DFT results

When Ti4W5 (space group I4/mmm) (uniaxial strain ∥ [100]: +3.6%) is calculated with PBEsol, the calculated energy band gap is 0.00 eV. We ran PBEsol on Hf4Nb3C6 (space group R-3m) and found that its electronic DOS in a window of about ±0.4 eV centered on the Fermi energy is 0.389 states/eV per atom. When Mo2IrO6 (space group P-3m1) (at a pressure of 5 GPa) is calculated with r²SCAN+SOC (remark: not the ground state), the electronic DOS in a window of about ±0.2 eV centered on the Fermi energy is 0.185 states/eV per atom, the largest single-site spin moment (m_max) is 1.769 μB and the maximum on-site orbital magnetic moment (absolute value) is 0.056 μB. When CaGaF5 (space group C2/m) is calculated with SevenNet-0 (machine-learned potential), the isotropic shear modulus μ (Hill approximation) is 32.87 GPa, the Hill-averaged Young's modulus is 86.04 GPa, the frequency of the highest optical mode at Γ in the computed cell is 590.0 1/cm, the Hill-averaged Poisson ratio is 0.309, the longitudinal acoustic velocity (polycrystalline average) is 6.035 km s⁻¹ and the aggregate shear-wave velocity VS is 3.174 km s⁻¹. We ran r²SCAN+D4 on CClN (space group R3m) and found that its electron band mass is 1.05 m_0. When Fe2PtNiN (space group P4/mmm) (at a pressure of 10 GPa) is calculated with r2SCAN, the electronic DOS in a window of about ±0.2 eV centered on the Fermi energy is 0.532 states/eV per atom, the spin polarization ratio near the Fermi energy is -67.88 %, the isotropic shear modulus μ (Hill approximation) is 90.41 GPa, the Hill-averaged Young's modulus is 243.9 GPa, the elastic constant C11 is 433.8 GPa and the elastic constant C12 is 167.7 GPa. We ran r²SCAN+rVV10 on ordered WSe0.25Te1.75 (space group Pm) and found that its a is 6.085 Å, its unit-cell edge length b is 3.513 Å, its lattice parameter c is 14.17 Å, its density ρ is 9.363 g/cm^3, its mean nearest-neighbour distance is 2.679 Å and its β angle of the conventional unit cell is 90.03 °. When ZnTiO3 (space group R32) is calculated with PBEsol, the calculated energy band gap is 2.10 eV. When ZnTiO3 (R-3) is measured, the band gap is 3.06 eV. When Cu2CoAl4 (space group P4/mmm) is calculated with MACE-MPA-0 (machine-learned potential), the isotropic shear modulus μ (Hill approximation) is 55.62 GPa, the Hill-averaged Young's modulus is 146.2 GPa, the elastic constant C11 is 229.8 GPa, the elastic constant C12 is 55.30 GPa, the elastic constant C13 is 98.99 GPa and the elastic constant C33 is 214.1 GPa. When C2H2N4O12 (space group P21/c) (+1.2% biaxial strain in the (010) plane) is calculated with HSE06+D3(BJ) (remark: doubtful), the directionally averaged hole effective mass (harmonic mean) is 3.928 m_0. When TiNbAlC (space group P-3m1) (P-3m1-ordered, unlike-pair fraction 0%) is calculated with rSCAN, the electronic DOS in a window of about ±0.4 eV centered on the Fermi energy is 0.330 states/eV per atom. When FeCo4Ni2 (space group R3m) is calculated with SevenNet-0 (machine-learned potential), the elastic constant C44 is 41.94 GPa, the Hill-averaged Poisson ratio is 0.366, the longitudinal acoustic velocity (polycrystalline average) is 5.766 km s⁻¹, the aggregate shear-wave velocity VS is 2.654 km s⁻¹ and the θD from the mean sound velocity is 407.9 K.